Computed values

compound & symmetry & case & theory & remark & result & measured \\
\hline
CaPtPdGa5 & Imm2 & (100) surface, 9.8 Å film & PBEsol & - & calculated band gap 0.00 eV & - \\
Pd4AuCu & P4/mmm & - & WC & - & calculated band gap 0.00 eV & - \\
monoclinic Cd$_2$ZnWO$_6$ & No. 14 & - & PET-MAD-S 1.6+D3(BJ) (machine-learned potential) & - & wavenumber of the lowest-lying optical phonon at the Brillouin zone centre (negative if imaginary) 57.95 cm⁻¹ & - \\
Ag4Al3 & - & (100) film, about 11 Å thick ({211} on the underlying cubic axes), with Hg for the outermost Ag & HSE12s & - & WF 4.40 eV & - \\
cubic RhSbS & No. 198 & (001) slab, 6.0 Å film & PBEsol & - & γ$_{surf}$ 1.07 J/m^2 & - \\
monoclinic NiPt$_7$Al$_4$ & No. 6 & - & EAM (force field) & doubtful: it relaxed to a cell whose proportions differ from the given one's by over 8% & bulk elastic modulus 216 GPa & - \\
monoclinic Au$_2$Ag$_3$ & No. 12 & neutral Au monovacancy (V$_{Au}$), 30-atom cell & HSEsol & - & density of states within about 0.4 eV of the Fermi energy 0.217 states/eV per atom & - \\
hexagonal Mg$_9$Si$_5$ & No. 176 & In at the Mg position (In$_{Mg}$) (4-fold site), 1 in 18 & optPBE-vdW & doubtful: it includes the strain energy of another functional's geometry & substitution energy 0.99 eV & - \\
tetragonal Nb$_5$Mo$_4$Al & No. 123 & (101) slab, 9.5 Å film & PBEsol & - & γ$_{surf}$ 3.09 J/m^2 & - \\
monoclinic Pd$_2$Cu$_3$ & No. 12 & Ni at the Pd position (Ni$_{Pd}$), 1 in 12 & AM05 & doubtful: it includes the strain energy of another functional's geometry & substitution energy 0.47 eV & - \\
monoclinic Cu$_2$HfS$_2$Se & No. 12 & (001) slab, 6.6 Å film & PBEsol & - & ionisation energy 4.38 eV & - \\
orthorhombic Ta$_2$Pd & No. 69 & (010) slab, 12.8 Å film & HSE12 & - & WF 4.19 eV & - \\
monoclinic Rh$_3$Ni$_2$CuAl$_6$ & No. 12 & Ag at the Rh position (Ag$_{Rh}$) (site 1 of 2), 1 in 9 & r2SCAN & - & density of states within about 0.4 eV of the Fermi energy 0.411 states/eV per atom & - \\
tetragonal Rb$_5$AgO$_2$Te & No. 123 & - & DD-PBE0 & - & calculated largest E$_g$ near the Fermi energy 3.609 eV; calculated HOMO-LUMO energy gap ΔE$_{HL}$ 3.609 eV & - \\
tetragonal ordered ScAs$_{0.5}$Sb$_{0.5}$ & No. 123 & - & r²SCAN+SOC & - & calculated band gap 0.00 eV & - \\
tetragonal Pt$_4$Ni & No. 87 & - & PBEsol & - & formation energy per atom -0.03 eV per atom & - \\
orthorhombic CdSe & No. 59 & (100) slab, 8.6 Å film & LDA & - & ionisation energy 6.01 eV & CdSe (phase not stated): ionisation energy 6.62 eV (photothreshold) \\
K3Cl2I & P-3m1 & (11-20) surface, 9.2 Å film & HSE06 & - & average nearest-neighbor distance 3.138 Å; vertical distance between the film's topmost and bottommost nuclei 7.750 Å; shortest interatomic distance d$_{min}$ 3.058 Å & - \\
monoclinic Hf$_6$Ta$_2$Si$_2$GeC & No. 5 & - & MS2 & doubtful: it includes the strain energy of another functional's geometry & formation energy per atom -0.46 eV per atom & - \\
hexagonal PtZn$_2$Al & No. 194 & neutral Pt-on-Zn antisite (Pt$_{Zn}$), 32-atom cell, from the pure elements & PBEsol & doubtful & energy of formation -0.52 eV & - \\
hexagonal BiSbSi$_3$S$_9$ & No. 173 & - & PBEsol & doubtful: the cell and its end members may not have kept one structure & ΔH$_{mix}$ relative to Bi$_2$Si$_3$S$_9$ (P63/m) and Sb$_2$Si$_3$S$_9$ (P63/m) 1.367 meV/atom & - \\
tetragonal PdAgSb$_4$ & No. 123 & - & PBEsol & - & volume per atom 24.5 A^3/atom & - \\
rhombohedral Sc$_3$N$_2$ & No. 166 & C at the N position (C$_{N}$), 1 in 14 & r2SCAN & - & cell parameter a 3.224 Å; lattice parameter c 24.12 Å; average distance from the impurity site to the 6 nearest atoms 2.258 Å; volume change per atom 0.923 % & - \\
AuCu$_8$ & - & thin (101)-oriented layer, about 10 Å thick ({311} on the underlying cubic axes) & PBEsol & - & density of states within about 0.2 eV of the Fermi energy 0.330 states/eV per atom & - \\